Calculated properties

At the DD-PBE0 on HSE06 geometries level, B on Mg's site next to a vacancy of O in MgO (space group Fm-3m) (charge 0, spin 1/2, about Cs symmetry) shows a net spin on all the B atoms of 0.50 electrons, a net spin on all the Mg atoms of 0.27 electrons and a net spin on all the O atoms of 0.23 electrons.

At the PBEsol on HSE06 geometries level, the Be_B–Si_B pair in h-BN (charge -1, S = 1/2, close to C1 site symmetry, experimental lattice parameters) (remark: this charge is never the stable one) shows a net spin on all the B atoms of 0.15 electrons, a net spin on all the Be atoms of 0.01 electrons, a net spin on all the N atoms of 0.32 electrons and a net spin on all the Si atoms of 0.53 electrons.